Computed values

MoPt$_{4}$ [#87] was studied in BLYP, where its density of states within about 0.2 eV of the Fermi level equals 1.029 states/eV per atom.